Ca₆Ni₂Au (space group Immm, orthorhombic) | r²SCAN | 400–700 nm absorption cross section per volume of a sphere in water in the small-particle limit: 34 μm²/μm³ | 700–1350 nm absorption cross section per volume of a sphere in water in the small-particle limit: 6.7 μm²/μm³
Pd4CuAu (space group P4/mmm) | r²SCAN | 400–700 nm absorption cross section per volume of a sphere in water in the small-particle limit: 19 μm²/μm³ | 700–1350 nm absorption cross section per volume of a sphere in water in the small-particle limit: 3.9 μm²/μm³
Zr₃NiIrCuAl₃ (space group P6̄, hexagonal) | r²SCAN | 400–700 nm absorption cross section per volume of a sphere in water in the small-particle limit: 14 μm²/μm³ | 700–1350 nm absorption cross section per volume of a sphere in water in the small-particle limit: 3.4 μm²/μm³
Ni₂RuZnN (space group P4/mmm, tetragonal) | r²SCAN | 400–700 nm absorption cross section per volume of a sphere in water in the small-particle limit: 18 μm²/μm³ | 700–1350 nm absorption cross section per volume of a sphere in water in the small-particle limit: 5.6 μm²/μm³
ScCo₂Si₃ (space group C2/m, monoclinic) | r²SCAN | 400–700 nm absorption cross section per volume of a sphere in water in the small-particle limit: 12 μm²/μm³ | 700–1350 nm absorption cross section per volume of a sphere in water in the small-particle limit: 5.3 μm²/μm³
YPdPtIn (space group P3̄m1, trigonal) | r²SCAN | 400–700 nm absorption cross section per volume of a sphere in water in the small-particle limit: 25 μm²/μm³ | 700–1350 nm absorption cross section per volume of a sphere in water in the small-particle limit: 5.7 μm²/μm³
La₂MgZn₃In₄ (space group P4̄m2, tetragonal) | r²SCAN | 400–700 nm absorption cross section per volume of a sphere in water in the small-particle limit: 13 μm²/μm³ | 700–1350 nm absorption cross section per volume of a sphere in water in the small-particle limit: 4.6 μm²/μm³
Mg₃Rh₂ (space group I4/mmm, tetragonal) | r²SCAN | 400–700 nm absorption cross section per volume of a sphere in water in the small-particle limit: 23 μm²/μm³ | 700–1350 nm absorption cross section per volume of a sphere in water in the small-particle limit: 6.3 μm²/μm³
La₂MgCu₄Ga₃ (space group P4̄m2, tetragonal) | r²SCAN | 400–700 nm absorption cross section per volume of a sphere in water in the small-particle limit: 24 μm²/μm³ | 700–1350 nm absorption cross section per volume of a sphere in water in the small-particle limit: 5.3 μm²/μm³
Y₂NiIr₂ (space group Immm, orthorhombic) | r²SCAN | 400–700 nm absorption cross section per volume of a sphere in water in the small-particle limit: 15 μm²/μm³ | 700–1350 nm absorption cross section per volume of a sphere in water in the small-particle limit: 4.7 μm²/μm³
Sr₂Pt₄Ge₃As (space group P4̄m2, tetragonal) | r²SCAN | 400–700 nm absorption cross section per volume of a sphere in water in the small-particle limit: 28 μm²/μm³ | 700–1350 nm absorption cross section per volume of a sphere in water in the small-particle limit: 5.0 μm²/μm³
Cu₂TiS₄ (space group Imma, orthorhombic) | r²SCAN | 400–700 nm absorption cross section per volume of a sphere in water in the small-particle limit: 22 μm²/μm³ | 700–1350 nm absorption cross section per volume of a sphere in water in the small-particle limit: 7.1 μm²/μm³
Sc₄Rh₂Pd (space group R3̄m, rhombohedral) | r²SCAN | 400–700 nm absorption cross section per volume of a sphere in water in the small-particle limit: 20 μm²/μm³ | 700–1350 nm absorption cross section per volume of a sphere in water in the small-particle limit: 5.7 μm²/μm³
YNiRuSi₂ (space group I4̄m2, tetragonal) | r²SCAN | 400–700 nm absorption cross section per volume of a sphere in water in the small-particle limit: 20 μm²/μm³ | 700–1350 nm absorption cross section per volume of a sphere in water in the small-particle limit: 5.5 μm²/μm³
Ta₄SiP (space group P4/mcc, tetragonal) | r²SCAN | 400–700 nm absorption cross section per volume of a sphere in water in the small-particle limit: 11 μm²/μm³ | 700–1350 nm absorption cross section per volume of a sphere in water in the small-particle limit: 5.2 μm²/μm³
BaAgAl2 (space group Cmcm) | r²SCAN | 400–700 nm absorption cross section per volume of a sphere in water in the small-particle limit: 17 μm²/μm³ | 700–1350 nm absorption cross section per volume of a sphere in water in the small-particle limit: 8.0 μm²/μm³
Pr₂Rh₃Ge (space group R3̄m, rhombohedral) | r²SCAN | 400–700 nm absorption cross section per volume of a sphere in water in the small-particle limit: 14 μm²/μm³ | 700–1350 nm absorption cross section per volume of a sphere in water in the small-particle limit: 4.1 μm²/μm³
CaZn₇Al₅ (space group Imm2, orthorhombic) | r²SCAN | 400–700 nm absorption cross section per volume of a sphere in water in the small-particle limit: 6.8 μm²/μm³ | 700–1350 nm absorption cross section per volume of a sphere in water in the small-particle limit: 2.2 μm²/μm³
Y₄TeSe₃ (space group P6₃/mmc, hexagonal) | r2SCAN+rVV10 | 400–700 nm absorption cross section per volume of a sphere in water in the small-particle limit: 43 μm²/μm³ | 700–1350 nm absorption cross section per volume of a sphere in water in the small-particle limit: 5.3 μm²/μm³
VCrP₂ (space group P3̄m1, trigonal) | r²SCAN | 400–700 nm absorption cross section per volume of a sphere in water in the small-particle limit: 14 μm²/μm³ | 700–1350 nm absorption cross section per volume of a sphere in water in the small-particle limit: 4.8 μm²/μm³
Pt₂AgB₂ (space group I4/mmm, tetragonal) | r²SCAN | 400–700 nm absorption cross section per volume of a sphere in water in the small-particle limit: 13 μm²/μm³ | 700–1350 nm absorption cross section per volume of a sphere in water in the small-particle limit: 7.7 μm²/μm³
Ca₃MgO (space group Pm3̄m, cubic) | r²SCAN | 400–700 nm absorption cross section per volume of a sphere in water in the small-particle limit: 25 μm²/μm³ | 700–1350 nm absorption cross section per volume of a sphere in water in the small-particle limit: 17 μm²/μm³
IrPd₅ (space group P6̄m2, hexagonal) | r²SCAN | 400–700 nm absorption cross section per volume of a sphere in water in the small-particle limit: 13 μm²/μm³ | 700–1350 nm absorption cross section per volume of a sphere in water in the small-particle limit: 3.0 μm²/μm³
VMo₂Ir₃ (space group Pmmm, orthorhombic) | r²SCAN | 400–700 nm absorption cross section per volume of a sphere in water in the small-particle limit: 7.8 μm²/μm³ | 700–1350 nm absorption cross section per volume of a sphere in water in the small-particle limit: 3.8 μm²/μm³
Ni₅Zn₂B₂ (space group Cmce, orthorhombic) | r²SCAN | 400–700 nm absorption cross section per volume of a sphere in water in the small-particle limit: 17 μm²/μm³ | 700–1350 nm absorption cross section per volume of a sphere in water in the small-particle limit: 5.0 μm²/μm³
Pt₄Zn (space group I4/m, tetragonal) | r²SCAN | 400–700 nm absorption cross section per volume of a sphere in water in the small-particle limit: 11 μm²/μm³ | 700–1350 nm absorption cross section per volume of a sphere in water in the small-particle limit: 3.0 μm²/μm³
ZrMoFe₄ (space group F4̄3m, cubic) | r²SCAN | 400–700 nm absorption cross section per volume of a sphere in water in the small-particle limit: 11 μm²/μm³ | 700–1350 nm absorption cross section per volume of a sphere in water in the small-particle limit: 3.4 μm²/μm³
VFeNiPt (space group I4̄m2, tetragonal) | r²SCAN | 400–700 nm absorption cross section per volume of a sphere in water in the small-particle limit: 9.0 μm²/μm³ | 700–1350 nm absorption cross section per volume of a sphere in water in the small-particle limit: 3.2 μm²/μm³
Ti₃Ni₂Zn₃ (space group P6̄2m, hexagonal) | r²SCAN | 400–700 nm absorption cross section per volume of a sphere in water in the small-particle limit: 14 μm²/μm³ | 700–1350 nm absorption cross section per volume of a sphere in water in the small-particle limit: 4.6 μm²/μm³
Ba₂EuO₄ (space group I4/mmm, tetragonal) | r²SCAN | 400–700 nm absorption cross section per volume of a sphere in water in the small-particle limit: 21 μm²/μm³ | 700–1350 nm absorption cross section per volume of a sphere in water in the small-particle limit: 5.8 μm²/μm³
AuBi2Se (space group R-3m) | r2SCAN+rVV10 | 400–700 nm absorption cross section per volume of a sphere in water in the small-particle limit: 9.4 μm²/μm³ | 700–1350 nm absorption cross section per volume of a sphere in water in the small-particle limit: 3.2 μm²/μm³
Ca₅Zn₂Bi₅ (space group C2/m, monoclinic) | r2SCAN+rVV10 | 400–700 nm absorption cross section per volume of a sphere in water in the small-particle limit: 12 μm²/μm³ | 700–1350 nm absorption cross section per volume of a sphere in water in the small-particle limit: 4.4 μm²/μm³